{"formula": "Ru-Pd-Pt compound RuPd3Pt4", "sg": "I4/mmm", "xc": "r2SCAN", "maximum ρλ over the transport axes [×10⁻¹⁶ Ω m²]": 10.5}
{"formula": "C3H10BaNO9P3", "sg": "P-1", "xc": "r2SCAN+rVV10", "B_0 [GPa]": 40}
{"formula": "Ta-Rh-Pd compound Ta2RhPd", "sg": "I4/mmm", "xc": "r2SCAN", "minimum tantalum–palladium bond distance d_min [angstrom]": 2.81, "minimum tantalum–rhodium bond distance d_min [angstrom]": 2.81}
{"formula": "Fe-Ni compound Fe7Ni2", "sg": "P-3m1", "xc": "r2SCAN", "electric field gradient V_zz at Ni [×10²¹ V/m²]": -0.32, "electric field gradient asymmetry η at the nickel nucleus": 0.00, "absolute value of the nuclear quadrupole coupling constant of nickel [MHz]": 1.25, "highest-frequency Ni NQR line [MHz]": 0.626}